Simulation summary

* orthorhombic MoVP2 in Pmm2, superlattice period 3 + 3: DFT (r2SCAN) resistivity ρ at 300 K 27.6 μΩ-cm
* orthorhombic Pb2Hf in Cmcm: r2SCAN+SOC DOS within ~0.2 eV of EF 0.349 states/eV per atom
* Ti2AgZn in I4/mmm: PET-OMat-S (machine-learned potential) formation energy per atom -0.05 eV atom⁻¹
* Sr4Ta2O9 in P63/m, on the lattice of Ca4Ta2O9: DFT (r2SCAN) (remark: without LO-TO splitting) maximum zone-center phonon frequency (no LO-TO splitting) 906 1/cm
* Sc3CoAl3Ge2 in P-62m, +0.5% biaxial strain in the (10-10) plane: DFT-LDA DOS within ~0.2 eV of EF 0.320 states/eV per atom, E_strain 0.657 meV atom⁻¹, average in-plane normal stress (+ tensile, − compressive) 1.252 GPa
* KO in C2/m: hybrid DFT (HSE06) calculated smallest valence-to-conduction band gap at the same k-point 3.781 eV
* Al2AsSb in P-4m2: rSCAN conduction-band effective mass 0.18 m0
* tetragonal ordered Cd0.25Mg0.75O in P-4m2: hybrid DFT (HSE06) calculated smallest valence-to-conduction band gap at the same k-point 3.241 eV
* tetragonal Pt3PdFe4 in I4/mmm: DFT-LDA DOS within ~0.2 eV of EF 0.734 states/eV per atom, spin polarization around the Fermi energy -41.54 %, highest spin moment of any atom 2.823 μB
* rhombohedral Ga6InP5As2 in R3m: PET-OMat-S (machine-learned potential) polycrystalline shear modulus in the Voigt-Reuss-Hill approximation 40.41 GPa, isotropic Young's modulus in the Voigt–Reuss–Hill (VRH) scheme 100.8 GPa, elastic stiffness coefficient c11 124.6 GPa, elastic stiffness coefficient c12 37.97 GPa, elastic stiffness coefficient c13 32.61 GPa, elastic stiffness coefficient c33 142.4 GPa
* Ba2CuAuO4 in C2/m: SevenNet-l3i5 (machine-learned potential) volume 18.1 Å³/atom
* monoclinic ordered SrGe2Sb1.5As0.5 in Cm: DFT-LDA (remark: doubtful: it includes the strain energy of another functional's geometry) formation energy per atom -0.34 eV atom⁻¹
* monoclinic BiLi5F8 in C2/m: DFT (PBEsol) (remark: doubtful: it relaxed to a cell whose proportions differ from the given one's by over 8%) transverse wave speed cT in a polycrystalline solid 2.230 km s⁻¹, Debye temperature ΘD from the average sound velocity 330.0 K
* tetragonal Ga3Rh4Ge in P4/mmm: SevenNet-l3i5 (machine-learned potential) elastic stiffness coefficient c44 28.13 GPa, Poisson's ratio (Voigt–Reuss–Hill average) 0.431, polycrystalline longitudinal elastic wave velocity vl 4.551 km s⁻¹, transverse wave speed cT in a polycrystalline solid 1.582 km s⁻¹, Debye temperature ΘD from the average sound velocity 220.5 K
* tetragonal Pb2CsF5 in I4/mmm, uniaxial strain ε = -0.8% along [100]: DFT (r2SCAN) total (electronic + ionic) dielectric constant 18.5
* cubic PdSr3Ba in Pm-3m: PET-OMAD-S (machine-learned potential) polycrystalline shear modulus in the Voigt-Reuss-Hill approximation 12.09 GPa, isotropic Young's modulus in the Voigt–Reuss–Hill (VRH) scheme 30.15 GPa, elastic stiffness coefficient c11 41.18 GPa, elastic stiffness coefficient c12 9.17 GPa, elastic stiffness coefficient c44 10.01 GPa, Poisson's ratio (Voigt–Reuss–Hill average) 0.247
* cubic Ir2TaMg in Fm-3m: SG4 lowest zone-center optical phonon frequency (negative if imaginary) 108.9 1/cm
* orthorhombic ordered In0.25Al0.75P0.5Sb0.25As0.25 in Amm2, at 6 GPa: SG4 volume 22.3 Å³/atom
* orthorhombic CdSnSeTe in Pmc21, using the SnGeSeTe cell parameters: rVV10 calculated band-gap energy 0.00 eV
* orthorhombic Nb2CN in Pmma: DFT (PBEsol) formation energy per atom -0.95 eV atom⁻¹
* GaAl2BSb4 in Pmm2: DFT (PBEsol) formation energy per atom 0.10 eV atom⁻¹
* Hf3Zn2In in P4/mmm: r2SCAN+SOC DOS within ~0.2 eV of EF 0.731 states/eV per atom
* tetragonal AuZr4Hf in P4/mmm: DFT (r2SCAN) DOS within ~0.2 eV of EF 1.039 states/eV per atom
* tetragonal SnMnTl2S4 in I-42m: DFT (PBEsol) calculated band-gap energy 0.55 eV
* orthorhombic GeAsSe in Pnna, under biaxial strain of +3% in the (001) plane: r2SCAN+D3(BJ) E_strain 13.17 meV atom⁻¹, average in-plane normal stress (+ tensile, − compressive) 2.616 GPa
* Ge6S2Te3Se in Cm: DFT (PBEsol) Debye temperature ΘD from the average sound velocity 264.4 K
* monoclinic Na3KRb2F6 in C2: DFT (r2SCAN) (remark: doubtful: the cell and its end members may not have kept one structure) energy relative to the composition-weighted average of RbNa2F3 and RbK2F3 in their Immm forms 16.59 meV atom⁻¹
* tetragonal tetrapalladium sulfide in P-421c, uniaxial strain ε = +2% along [110]: SevenNet-l3i5 (machine-learned potential) volume 15.4 Å³/atom
* Sn2PbTe3 in P6322: LAK DOS within ~0.4 eV of EF 0.126 states/eV per atom
* rhombohedral CsNCO in R3m: DFT (PBEsol) polycrystalline shear modulus in the Voigt-Reuss-Hill approximation 3.04 GPa, isotropic Young's modulus in the Voigt–Reuss–Hill (VRH) scheme 8.50 GPa, elastic stiffness coefficient c11 17.46 GPa, elastic stiffness coefficient c12 9.39 GPa, elastic stiffness coefficient c13 12.29 GPa
* monoclinic sodium nickelate in P21/c: HSE12s calculated band-gap energy 2.48 eV
* monoclinic Ag3C3N3TeS2 in Cm: DFT (PBEsol) (remark: doubtful: it relaxed to a cell whose proportions differ from the given one's by over 8%) conduction-band effective mass 0.50 m0